{"compound": "hexagonal Ti2Ir2SiGe", "space_group": "#187", "method": "RPA@r2SCAN", "remark": "doubtful: the cell and its end members may not have kept one structure", "alloy formation enthalpy from the P-6m2 parent compounds TiIrGe and TiIrSi [meV per atom]": 1.480}